According to r²SCAN+rVV10, the band of the antisymmetric deformation of CH3 bonded to Si (6 modes per cell) at the reacting site before the step O-SiMe3* + InMe3 → O-InMe2* + SiMe4 (earlier: SiMe3(NMe2) binds at O-H and loses NMe2 as HNMe2) on α-cristobalite SiO2(101) with 4.9 single silanols per nm² (1.6 nm² cell) (remark: such values missed their lab check in r2SCAN+rVV10) has an intensity-weighted mean harmonic frequency of 1455 cm⁻¹ and a harmonic frequency with H replaced by D of 1049 cm⁻¹.